First-principles data

AlZr2 in #139, lattice fixed to that of Ti2Al by r2SCAN => bulk resistivity × MFP, basal plane 7.808 10⁻¹⁶ Ω m², c-axis resistivity–mean free path product 20.24 10⁻¹⁶ Ω m²